Calculated properties

| formula | symmetry | case | theory | remark | formation energy [eV] |
|---|---|---|---|---|---|
| CaY2AlO | P4/mmm | neutral vacancy on the Ca sublattice, relative to the pure elements, supercell of 30 atoms | PBEsol | - | 1.1 |
| MnPd5As | P4/mmm | neutral interstitial Mn, relative to the pure elements, supercell of 28 atoms | MS-B86bl | doubtful: it includes the strain energy of another functional's geometry | -0.1 |
| MoIr6Rh | P-6m2 | neutral antisite Rh on the Ir sublattice (site 1 of 2), relative to the pure elements, supercell of 24 atoms | PET-OMat-S (machine-learned potential) | - | 0.0 |
| Sc4GaTe2Se | P2/m | neutral interstitial Te, relative to the pure elements, supercell of 32 atoms | r2SCAN+SOC | doubtful: it includes the strain energy of another functional's geometry | 2.0 |
| Ba2NbN3 | C2/c | neutral vacancy on the N sublattice (site 4 of 4), relative to the pure elements, supercell of 24 atoms | PBEsol | - | 3.3 |
| MgZnGa4O8 | R3m | neutral antisite Ga on the Mg sublattice, relative to the pure elements, supercell of 56 atoms | LDA | doubtful: it includes the strain energy of another functional's geometry | 3.0 |
| In4Ga3P7 | Cm | neutral In vacancy (site 1 of 4), 42-atom cell, from the pure elements | r2SCAN+D3(BJ) | doubtful: it includes the strain energy of another functional's geometry | 4.5 |
| TaNb2Mo3 | Pmma | neutral antisite Nb on the Ta sublattice, relative to the pure elements, supercell of 24 atoms | PET-MAD-S 1.6 (machine-learned potential) | - | 0.1 |